First-principles data

Sn2NbS6 (P-31m, #162) by vdW-DF2 -> volume 25.2 Å³/atom